Crystal & Space group & Case & Functional & Remark & Result \\
\hline
aminated monoclinic HfO$_{2}$(001) with surface densities of 3.8 bridging NH$_{2}$/nm² and 3.8 bridging OH/nm² & - & band of the bend of NH bonded to two Hf and Si (the higher in wavenumber of 2 such; one mode per cell) at the reacting site after the step N-H* + SiMe3(NMe2) → N-SiMe3* + HNMe2, 1.1 nm² cell & rev-vdW-DF2 & such values missed their lab check in r2SCAN+rVV10; the product may have lower forms & harmonic vibrational frequency 1105 1/cm \\
tungstenite (WS$_{2}$) & P6$_{3}$/mmc & point defect C$_{S}$, 2H polytype, at the measured lattice, charge -2, C3v symmetry, local vibrational mode: the 3rd highest of 3, mostly of atoms other than the defect's C, in a phonon gap & RPBE & its lab check passed, but had no case like this & harmonic frequency 191 1/cm \\
amorphous Al2O3 with 7.2 OH per nm² & - & band of the bend of OH bonded to two Al (the 3rd highest in wavenumber of 4 such; one mode per cell) at the reacting site after the step O-H* + HfCl4 → O-HfCl3* + HCl, 1.1 nm² cell & PBEsol & such values missed their lab check in r2SCAN+rVV10; one small patch, and a learned potential made the glass; other bonds also changed, which the equation doesn't show; the product may have lower forms & harmonic vibrational frequency 962 1/cm \\
Si(110) slab with H atoms on the remaining surface sites & - & band of the bend of SiH bonded to two Cl and Ge (the higher in wavenumber of 2 such; one mode per cell) at the reacting site after the step SiHCl3(g) → SiHCl2* + Cl* (at two bonded surface atoms (bare Ge and bare Ge)), 1.3 nm² cell & rev-vdW-DF2 & the product may have lower forms & harmonic vibrational frequency 763 1/cm \\
hydroxylated (101) face of α-cristobalite SiO$_{2}$ with 4.9 OH nm⁻² present as single silanols & - & band of the O-H stretch of weakly hydrogen-bonded OH bonded to Si (the lower in wavenumber of 2 such; one mode per cell) at the reacting site before the step O-SiMe3* + HfCl4 → O-HfCl3* + SiMe3Cl (earlier: SiMe3(NMe2) binds at O-H and loses NMe2 as HNMe2), 1.6 nm² cell & r2SCAN+rVV10 & such values missed their lab check in r2SCAN+rVV10 & harmonic vibrational frequency 3696 1/cm; vibrational wavenumber in the harmonic approximation with hydrogen exchanged for deuterium 2692 1/cm \\
wurtzite GaN & - & As$_{N}$-P$_{N}$, charge 0, C1 symmetry, local vibrational mode: the 3rd highest of 3, mainly a stretch of Ga-P, in a phonon gap & RPBE at r2SCAN's lattice & its lab check passed, but had no case like this & harmonic frequency 467 1/cm \\
a-InGaZnO$_{4}$ terminated by OH at an areal density of 6.9 nm⁻² & - & band of the Ga-O stretch of OH bonded to Ga and W (mixed with the antisymmetric W-F stretch of F bonded to W; Ga-F stretch of F bonded to Ga and W; one mode per cell) at the reacting site after the step O-H* + WF6 → O-WF5* + HF, 1.2 nm² cell & r2SCAN+rVV10 & such values missed their lab check in r2SCAN+rVV10; one small patch, and a learned potential made the glass; the product may have lower forms & harmonic vibrational frequency 586 1/cm \\
β-Si3N4 & P63/m & B on Si's site next to P on Si's site, charge +1, C1 symmetry, local vibrational mode: the highest of 2 found about its light atoms, in a phonon gap & HSE06 at r2SCAN's lattice & its lab check passed, but had no case like this; the defect has a further local mode, which wasn't calculated & harmonic vibrational frequency (84-site supercell, single k-point) 814 1/cm \\
clean (0001) surface of ruthenium & - & band of the skeletal bend at CH bonded to two C and Ru (mixed with the bend of CH bonded to two C and Ru; the 2nd highest in wavenumber of 4 such; one mode per cell) at the reacting site after the step RuCp2 → C10H9Ru* + H* (RuCp2 dissociates at a C-H bond of a ring), 1.0 nm² cell & rev-vdW-DF2 & such values missed their lab check in r2SCAN+rVV10; the product may have lower forms & harmonic vibrational frequency 778 1/cm \\
zinc-blende CdTe & F-43m & Cl on Te's site next to P on Te's site, charge 0, Cs symmetry, local vibrational mode: the highest of 4, mainly a stretch of Cd-P & PBEsol at r2SCAN's lattice & - & harmonic vibrational frequency (64-site supercell, single k-point) 319 1/cm \\
bare Mo(110) & - & band of the Mo-O stretch of O bonded to C and three Mo (the higher in wavenumber of 2 such; one mode per cell) at the reacting site before the step OMe* + H* → MeOH (earlier: MeOH dissociates at a bond to H), 1.1 nm² cell & r2SCAN+rVV10 & such values missed their lab check in r2SCAN+rVV10 & harmonic vibrational frequency 387 1/cm; vibrational wavenumber in the harmonic approximation with hydrogen exchanged for deuterium 374 1/cm \\
B3 AlAs & - & V$_{As}$-H$_{i}$, charge 0, C2v symmetry, local vibrational mode: the 6th highest of 7, mostly of atoms other than the defect's H, in a phonon gap & r2SCAN & its lab check passed, but had no case like this; the cell may be too small; may depend on the cell's size and k-points & harmonic frequency 274 1/cm \\
C-type Y$_{2}$O$_{3}$ & - & Al$_{Y}$-Hf$_{Y}$, charge -1, C1 symmetry, local vibrational mode: the highest of 2 found about its light atoms, mainly a stretch of O-Al & r2SCAN & its lab check passed, but had no case like this & harmonic frequency 743 1/cm; harmonic frequency ω with an O atom 1.76 Å away from the defect's Al labeled as ¹⁸O instead of ¹⁶O 719 1/cm \\
Ge-I & - & B$_{Ge}$-Li$_{i}$, at the measured lattice, charge 0, C3v symmetry, local vibrational mode: the highest of 4, mainly a stretch of Ge-B & PBEsol & may depend on the cell's size and k-points & harmonic frequency 569 1/cm \\
HfZrO4 & Pc & N on O's site next to Y on Hf's site, polar orthorhombic phase, Hf and Zr in alternate (001) planes, charge +3, at a 3-fold site of O, C1 symmetry, local vibrational mode: the 2nd highest of 2, mainly a stretch of O-N & RPBE at r2SCAN's lattice & its lab check passed, but had no case like this & harmonic frequency 943 1/cm \\
zinc-blende GaAs & - & point defect N$_{i}$, charge +1, Cs symmetry, local vibrational mode: the 3rd highest of 3 & PBEsol at r2SCAN's lattice & the structure may be metastable in r2SCAN; may lie within the host's longitudinal optical band & harmonic vibrational frequency (64-site supercell, single k-point) 302 1/cm \\
monoclinic ZrO2 & P21/c & Si on Zr's site next to interstitial O, charge -2, at a 3-fold site of O, C1 symmetry, local vibrational mode: the 3rd highest of 3 & RPBE at r2SCAN's lattice & its lab check passed, but had no case like this; may lie within the host's longitudinal optical band & harmonic vibrational frequency (72-site supercell, single k-point) 837 1/cm \\
(10$\bar{1}$0) face of AlN whose topmost Al atoms each carry one NH$_{2}$ and whose topmost N atoms each carry one H & - & band of the N-C stretch of CH3 bonded to N (mixed with the C-C stretch of CH3 bonded to C; the 3rd highest in wavenumber of 3 such; 2 modes per cell) at the reacting site after the step N-H* + Hf(NEtMe)4 → N-Hf(NEtMe)3* + HNEtMe, 0.9 nm² cell & r2SCAN+rVV10 & noisy force constants; the product may have lower forms & intensity-weighted ⟨ν̃_harm⟩ 995 1/cm \\
hexagonal La2O3 & P-3m1 & N on O's site next to Sr on La's site, charge +3, at a 4-fold site of O, C1 but nearly Cs symmetry, local vibrational mode: the 3rd highest of 3, mostly of atoms other than the defect's N & r2SCAN & its lab check passed, but had no case like this & harmonic frequency 649 1/cm; harmonic wavenumber after ¹⁴N → ¹⁵N isotopic substitution at the defect N atom 647 1/cm \\